Crystal & Symmetry & Case & Method & Remark & Result & measured \\
\hline
monoclinic K$_2$H$_4$PN & Pm & Ca at the K position (Ca$_{\mathrm{K}}$) (14-fold site), 1/8 substitution & PBE & - & mean distance between the dopant and its 14 nearest neighbours 3.090 Å; ΔV/V (per-atom volumes) -3.842 % & - \\
monoclinic KH$_2$OBrCl$_2$ & Pc & - & PBEsol & doubtful & harmonic mean of the directional hole effective masses 3.295 mₑ & - \\
MnPS$_3$ & - & sheet & PBEsol & - & largest on-site spin moment 4.242 μ_B & - \\
t-HfO$_2$ & - & (100) slab, slab thickness = 9.0 Å & HSE06@PBE & - & calculated E$_g$ (direct) 4.939 eV & bulk HfO2 (phase not stated): smallest direct gap = 5.9 eV \\
B3 AlSb & - & (110) slab, slab thickness = 10.8 Å & r2SCAN & - & calculated bandgap 0.71 eV & bulk AlSb (sphalerite, F-43m): band gap = 1.58 eV (300 K, indirect) \\
trigonal ordered Hg$_{0.5}$Zn$_{0.5}$Se$_{0.5}$Te$_{0.5}$ & P3m1 & - & PBEsol & - & cell volume per atom 28.2 Å³/atom & - \\
CsCNS & Pnma & (100) surface, 4.0 Å film & PBE0@PBE & - & calculated E$_g$ (direct) 5.905 eV & - \\
rhombohedral ordered Cd$_{0.5}$Zn$_{0.5}$Te & R3m & (11-20) slab, slab thickness = 6.8 Å & HSE06@PBE & - & calculated E$_g$ (direct) 2.248 eV & - \\